[r2SCAN+D3(BJ)] Sb2SiO5 (Imm2), on the lattice of Sb2CO5: electronic DOS in a window of about ±0.2 eV centered on the Fermi energy = 0.053 states/eV per atom
[PBE] Cr2HfTiN4 (P2/m): electronic DOS in a window of about ±0.2 eV centered on the Fermi energy = 0.257 states/eV per atom, spin polarization near E_F = -70.28 %, largest atomic spin magnetic moment = 2.331 μB
[LAK] AuAg7InSn (Pm): electronic DOS in a window of about ±0.2 eV centered on the Fermi energy = 0.315 states/eV per atom
[PBE] PrNi2Sb2 (I4/mmm) (remark: not the ground state): electronic DOS in a window of about ±0.2 eV centered on the Fermi energy = 1.914 states/eV per atom, spin polarization near E_F = 75.70 %, largest atomic spin magnetic moment = 2.226 μB
[MS2] TiS2 (P-3m1): electronic DOS in a window of about ±0.2 eV centered on the Fermi energy = 0.087 states/eV per atom
[rev-vdW-DF2] PbGe2C (P3m1), at 4 GPa: electronic DOS in a window of about ±0.2 eV centered on the Fermi energy = 0.455 states/eV per atom, average Fermi velocity = 7.284 10⁵ m/s
[PBE] Li2Ag4ZnPb (R-3m), -3.6% biaxial strain in the (0001) plane: electronic DOS in a window of about ±0.2 eV centered on the Fermi energy = 0.291 states/eV per atom, ΔE vs. the undeformed cell = 16.83 meV/atom, mean in-plane stress σ_∥ (positive = tensile) = -3.711 GPa
[r2SCAN+rVV10] FeRu (P4/mmm) (remark: doubtful): electronic DOS in a window of about ±0.2 eV centered on the Fermi energy = 1.294 states/eV per atom, average Fermi velocity = 4.560 10⁵ m/s